DFT results

Ba2YCu3O8 (P4/mmm), -0.75% equibiaxial strain in (100) by GGA-PBEsol -> volume 12.0 Å³ per atom
Rb4SnO4 (P-1), uniaxially strained by +1% along [100] by PBEsol0 -> theoretical smallest direct gap 4.382 eV
Sn2SSe (P4/mmm), +1.6% uniaxial strain along [100] by r²SCAN -> volume 26.0 Å³ per atom
Pb3Zn2SeTe4 (C2/m) by PET-MAD-S 1.6 (machine-learned potential) (remark: without LO-TO splitting) -> highest zone-center phonon frequency 211 cm⁻¹
ScTi6V (P-6m2) by GGA-PBEsol -> density 4.715 g/cm³, mean distance to the nearest neighbour 2.835 Å, lattice constant a 5.819 Å, lattice constant c 4.601 Å, mean distance from the V site to its 12 nearest neighbours 2.868 Å
ZrBeSi (P63/mmc) by GGA-PBEsol -> lowest optical phonon at the zone centre (negative if imaginary) 186.6 cm⁻¹
defect chalcopyrite cadmium gallium selenide, -0.5% equibiaxial strain in (001) by GGA-PBE -> strain normal to the (001) plane 0.543 %
hafnium germanate (HfGeO4) (P-421m) by PBE+U -> mean electron effective mass 0.43 electron masses
Cu2PF (P-4m2) by PBE+D3(BJ) (remark: doubtful: it relaxed to a cell whose proportions differ from the given one's by over 8%) -> theoretical band gap 0.00 eV
Ge2ZrTiO6 (Fm-3m) by MACE-MPA-0 (machine-learned potential) -> volume 13.0 Å³ per atom
Si4GeSn3 (Cm), +2.4% equibiaxial strain in (001) by GGA-PBE -> longest distance from Ge to its first shell of neighbours 2.670 Å, strain normal to the (001) plane -2.014 %
AgCu2Sb (R-3m), P = 4.5 GPa by r²SCAN -> density of states within about 0.2 eV of the Fermi level 0.290 states/eV per atom
Ca2BiTaO6 (P4/mmm) by MACE-MPA-0 (machine-learned potential) -> volume 15.2 Å³ per atom
GdPtZn (Pnma) by PBE+U -> formation energy -0.91 eV per atom
ZrWS2 (Pmm2), uniaxially strained by -1% along [010] by GFN1-xTB (tight binding) (remark: doubtful: it relaxed to a cell whose proportions differ from the given one's by over 8%) -> volume 18.3 Å³ per atom
Mg3Zn4O7 (R3m), R3m order with 29% unlike pairs by rigid-ion Morse (force field) -> bulk modulus 138 GPa
Li6NCl3 (I4/m) by PBEsol+D3(BJ) -> hole mass (harmonic mean over directions) 2.815 m_e
α-dicobalt silicide, ferromagnetic configuration by LDA -> net magnetic moment 0.23 μB per atom
IrNiSi2 (Pmc21) by GGA-PBE -> lattice constant a 3.307 Å, lattice constant b 5.974 Å, lattice constant c 5.427 Å, density 9.511 g/cm³, mean distance to the nearest neighbour 2.346 Å
SnMoTe4 (P2/m) by LDA -> density of states within about 0.2 eV of the Fermi level 0.667 states/eV per atom
Nb3WPd4Si4 (Pm) by GGA-PBEsol -> volume 14.7 Å³ per atom
Hf3WO8 (Pmmm) by GGA-PBEsol (remark: doubtful) -> density of states within about 0.4 eV of the Fermi level 0.391 states/eV per atom
2H-CuGaO2 (P63/mmc), +1% biaxial strain in the (0001) plane by HSE06+D3(BJ)-ATM -> theoretical band gap 2.10 eV [experiment: unstrained CuGaO2 (phase not stated): optical gap 3.6 eV (direct absorption edge, at F and L points)]
Ga4TeSeS2 (Fmm2), uniaxially strained by -0.5% along [001] by GGA-PBEsol -> energy relative to the unstrained cell 0.088 meV/atom, uniaxial stress, positive in tension -0.152 GPa